Task: estimate the PBEsol result for AuBi$_{2}$Ga (R3m, no. 160).
Answer: Θ$_{D}$ (elastic) 63.19 K

Task: estimate the PBEsol result for CuLa$_{2}$LiO$_{2}$Se$_{2}$ (P-4m2, no. 115).
Answer: Θ$_{D}$ (elastic) 333.5 K

Q: What does PBEsol give for TaIr2Ga (I4/mmm)?
A: The Θ$_{D}$ (elastic) is 304.4 K.

Task: estimate the HSE06 result for AgCuZr$_{2}$ (P4mm, no. 99).
Answer: Θ$_{D}$ (elastic) 324.1 K

Task: estimate the PBEsol result for FePdPt$_{2}$ (P4/mmm, no. 123).
Answer: Θ$_{D}$ (elastic) 320.3 K

Q: What does PBEsol give for MgHgSi2P4 (I-4)?
A: The Θ$_{D}$ (elastic) is 366.6 K.

Task: estimate the PBEsol result for ordered In$_{0.25}$Ga$_{0.75}$As$_{0.25}$Sb$_{0.75}$ (R3m, no. 160).
Answer: Θ$_{D}$ (elastic) 239.4 K

Q: What does r2SCAN give for Cl$_{2}$La$_{2}$OS$_{3}$Sr$_{2}$ (Pm, no. 6)?
A: The Θ$_{D}$ (elastic) is 147.7 K.